Crystal  Symmetry  System  Method  Calculated band-gap energy [eV]
KAuS  Cmcm, orthorhombic  uniaxially strained by -2.4% along [001], zero transverse strain  GGA-PBEsol  1.89
ordered Ge1.5Si1.5N4  C2, monoclinic  uniaxial strain ε = -1% along [100]  HSE06@PBE  4.24